Simulation summary

Task: estimate the LDA (VWN) result for Co$_7$Au [#225].
Answer: density of states within about 0.2 eV of the Fermi level 1.285 states/eV per atom, spin polarisation near the Fermi level -77.31 % and largest spin moment on one atom 1.698 μB

Task: estimate the PET-OMAD-S (machine-learned potential) result for Cu3AsSe4 [I-42m] (+1.6% uniaxial strain along [001]).
Answer: lowest optical phonon at the zone centre (negative if imaginary) 61.54 cm⁻¹